Calculated properties

Si_2O≡Si dangling bond near the Si(001)/SiO$_{2}$ interface, 1.2 Å into the Si from interface 1, total charge 0, reaction: Si• + HCl → Si-Cl + H
functional: r2SCAN
remark: one path at one site in one model; the released atom ends up bonded, not free; an end point may not be fully relaxed; the path dips below its start; not checked against measurements
initial-state energy relative to the isolated neutral dangling bond and gas-phase HCl: 0.32 eV

a Si dangling bond (backed by three O) near the interface of SiO2 on Si0.5Ge0.5(001) strained to Si, 3.6 Å into the amorphous SiO2 from interface 2, total charge 0, reaction: Si• + HCl → Si-Cl + H
functional: r2SCAN+rVV10
remark: one path at one site in one model; an end point may not be fully relaxed; not checked against measurements
initial-state energy relative to the isolated neutral dangling bond and gas-phase HCl: -0.34 eV
energy of the transition state with respect to the neutral dangling bond plus free HCl: 0.03 eV
E$_{FS}$ relative to neutral DB + HCl(g): -0.72 eV
total-energy change from separated reactants to separated products: -0.61 eV